formula, symmetry, system, functional, remark, result
CaMg₅Se₆ (010) surface, C2/m, 11.7-Å-thick slab, N12, doubtful: it includes the strain energy of another functional's geometry, E_surf 0.77 J/m^2
Nb2Cu, -, "(001) film, about 9 Å thick, with Zr for the outermost Nb", HISS, -, N(E) within ~0.2 eV of EF 0.714 states/eV per atom
InGeTe₃, P3̄1m, "two-dimensional structure, 1-layer-thick film", rVV10, -, energy of cleavage 0.38 J/m^2
FeSi₂ (110) surface, P4/mmm, 5.7-Å-thick slab, PBEsol, -, E_surf 2.11 J/m^2
Sc₈BiSb₅, I4̄, "Sn-for-Sb substitution (Sn_{Sb}) (site 1 of 2), 1 of 10 replaced", HSE06, -, N(E) within ~0.4 eV of EF 0.804 states/eV per atom
Ag₂PbBr₄ (110) surface, C2/m, 12.7-Å-thick slab, LDA, -, electron affinity χ 4.20 eV
Sc₆P₂S₃O, P1̄, "neutral Sc-site vacancy (V_{Sc}) (next to 2 O, 1 P and 3 S), 36-atom simulation cell", r2SCAN+D3(BJ)-ATM, -, N(E) within ~0.4 eV of EF 0.344 states/eV per atom
W₄Ni₃ (010) surface, Cm, 4.0-Å-thick slab, HSE06, doubtful: the cell's symmetry or starting geometry may have kept it from a lower structure, work function Φ 4.42 eV
TiNi₅, Cmmm, -, EAM (force field), -, polycrystalline shear modulus in the Voigt-Reuss-Hill approximation 69.45 GPa; modulus of elasticity (Hill average) 181.8 GPa; ν_VRH 0.309; polycrystalline P-wave velocity 5.582 km s⁻¹; vt (polycrystal) 2.936 km s⁻¹; θD from the mean sound velocity 430.3 K
LaAuAl (100) surface, Imm2, 9.2-Å-thick slab, PBEsol, -, E_surf 1.28 J/m^2
CoPd (112̄0) surface, P6̄m2, 6.6-Å-thick slab, MEAM (force field), -, E_surf 1.93 J/m^2
Heusler TiCo₂Si (110) surface, -, 8.0-Å-thick slab, vdW-DF2, doubtful: it includes the strain energy of another functional's geometry, E_surf 1.42 J/m^2